Simulation summary

At the DFT (r2SCAN) level, ReRh (Pmma) shows a charge-current spin polarization Pj (majority spin positive) of 0.00 %, a smallest principal value of the plasma frequency tensor of 4.28 eV, a max. eigenvalue of the ωp tensor of 7.06 eV, a ρ × λ of 8.6 10⁻¹⁶ Ω m², a best-axis ρλ product of 6.1 10⁻¹⁶ Ω m² and a product of bulk resistivity and mean free path along the least favourable axis of 15.1 10⁻¹⁶ Ω m². At the DFT (r2SCAN) level, ThCr2Si2-type SmCo₂Si₂ shows a charge-current spin polarization Pj (majority spin positive) of 0.00 %, a smallest principal value of the plasma frequency tensor of 3.42 eV, a max. eigenvalue of the ωp tensor of 5.12 eV, a ρ × λ of 14.8 10⁻¹⁶ Ω m², a best-axis ρλ product of 10.5 10⁻¹⁶ Ω m² and a product of bulk resistivity and mean free path along the least favourable axis of 18.5 10⁻¹⁶ Ω m². At the DFT (r2SCAN) level, alpha-MoSi2 (I4/mmm) shows a charge-current spin polarization Pj (majority spin positive) of 0.00 %, a smallest principal value of the plasma frequency tensor of 2.15 eV, a max. eigenvalue of the ωp tensor of 2.64 eV, a ρ × λ of 58.8 10⁻¹⁶ Ω m², a best-axis ρλ product of 50.1 10⁻¹⁶ Ω m² and a product of bulk resistivity and mean free path along the least favourable axis of 64.4 10⁻¹⁶ Ω m². According to DFT (r2SCAN), Fe₂Co₃Ga (P3̄m1) has a charge-current spin polarization Pj (majority spin positive) of 100 %, a smallest principal value of the plasma frequency tensor of 4.85 eV, a max. eigenvalue of the ωp tensor of 5.62 eV, a ρ × λ of 15.0 10⁻¹⁶ Ω m², a best-axis ρλ product of 13.8 10⁻¹⁶ Ω m² and a product of bulk resistivity and mean free path along the least favourable axis of 17.9 10⁻¹⁶ Ω m². According to DFT (r2SCAN), YNi (Cmcm) has a charge-current spin polarization Pj (majority spin positive) of 0.00 %, a smallest principal value of the plasma frequency tensor of 3.24 eV, a max. eigenvalue of the ωp tensor of 5.22 eV, a ρ × λ of 12.2 10⁻¹⁶ Ω m², a best-axis ρλ product of 8.8 10⁻¹⁶ Ω m² and a product of bulk resistivity and mean free path along the least favourable axis of 21.0 10⁻¹⁶ Ω m². At the DFT (r2SCAN) level, FeRu₃Al₄ (Im3̄m) shows a charge-current spin polarization Pj (majority spin positive) of 0.00 %, a smallest principal value of the plasma frequency tensor of 4.39 eV, a max. eigenvalue of the ωp tensor of 4.39 eV, a ρ × λ of 13.4 10⁻¹⁶ Ω m², a best-axis ρλ product of 13.4 10⁻¹⁶ Ω m² and a product of bulk resistivity and mean free path along the least favourable axis of 13.4 10⁻¹⁶ Ω m². According to DFT (r2SCAN), NiRu₂Al₃ (Cmmm) has a charge-current spin polarization Pj (majority spin positive) of 0.00 %, a smallest principal value of the plasma frequency tensor of 4.14 eV, a max. eigenvalue of the ωp tensor of 5.57 eV, a ρ × λ of 15.3 10⁻¹⁶ Ω m², a best-axis ρλ product of 12.2 10⁻¹⁶ Ω m² and a product of bulk resistivity and mean free path along the least favourable axis of 20.5 10⁻¹⁶ Ω m². At the DFT (r2SCAN) level, CoOsAl₂ (Fm3̄m) shows a charge-current spin polarization Pj (majority spin positive) of 0.00 %, a smallest principal value of the plasma frequency tensor of 5.33 eV, a max. eigenvalue of the ωp tensor of 5.33 eV, a ρ × λ of 12.7 10⁻¹⁶ Ω m², a best-axis ρλ product of 12.7 10⁻¹⁶ Ω m² and a product of bulk resistivity and mean free path along the least favourable axis of 12.7 10⁻¹⁶ Ω m².